DFT results

harmonic transition-state theory on r²SCAN+rVV10//rev-vdW-DF2 predicts that the reaction Rh(hfac)(CO)* → Rh(hfac)* + CO* on Rh(100) (hfac: hexafluoroacetylacetonate) (remark: the same calculation in rev-vdW-DF2 missed its lab check on barriers) has a log10 of the forward rate constant in s⁻¹ at 200 °C of 8.4, a log10 of the forward rate constant in s⁻¹ at 300 °C of 9.2 and a log10 of the forward rate constant in s⁻¹ at 400 °C of 9.7.

harmonic transition-state theory on r²SCAN+rVV10//rev-vdW-DF2 gives the reaction Ru(PhEt)(chd)* → Ru(chd)* + PhEt* on Ru(10-15) precovered with 5.9 CO per nm² (1.69 nm² cell, PhEt: ethylbenzene, chd: 1,3-cyclohexadiene) (remark: the same calculation in rev-vdW-DF2 missed its lab check on clean surfaces' barriers; a bond is so stretched that an adsorbate may be little more than its pieces; an adsorbate's ring lies on the surface, and has nearly left its metal; may be too fast, as any rise to the separated fragments isn't counted) a log10 of the forward rate constant in s⁻¹ at 200 °C of 11.6, a log10 of the forward rate constant in s⁻¹ at 300 °C of 11.8 and a log10 of the forward rate constant in s⁻¹ at 400 °C of 12.0.

harmonic transition-state theory on rev-vdW-DF2 gives the reaction Ir(C2H4)2(Cp)* → Ir(C2H4)2* + (Cp)* on Ir(111) precovered with 3.7 NH per nm² (1.61 nm² surface supercell) (remark: this method missed its lab check on clean surfaces' barriers; the layer has a lower arrangement that the search missed; the search may have missed a lower arrangement of the layer; a lower path, on which other bonds change too, may exist; the saddle is mainly another motion than the bond's breaking; may be too fast, as any rise to the separated fragments isn't counted) a log10 of the forward rate constant in s⁻¹ at 200 °C of -4.1, a log10 of the forward rate constant in s⁻¹ at 300 °C of -1.2, a log10 of the forward rate constant in s⁻¹ at 400 °C of 0.9 and a log10 γ (reaction probability per gas-phase collision with the surface, no blocking by the layer, 300 °C) of -11.1.